Ga₂Sc (Cmcm, orthorhombic)
functional: DFT-PBEsol
remark: without LO-TO splitting
highest Γ-point phonon frequency: 272 cm^-1